{"formula": "hexagonal perovskite barium nickel trioxide", "case": "Zn_Ni, 1 in 6", "xc": "PBEsol", "total magnetic moment per cell [Bohr magnetons]": 1.902, "maximum spin magnetic moment on a single atom [Bohr magnetons]": 0.159}
{"formula": "MgLa2Zn", "sg": "P4/mmm", "case": "(110) surface, 10.7 Å film", "xc": "HSE06", "remark": "doubtful: it includes the strain energy of another functional's geometry", "surface energy γ [J/m^2]": 0.83}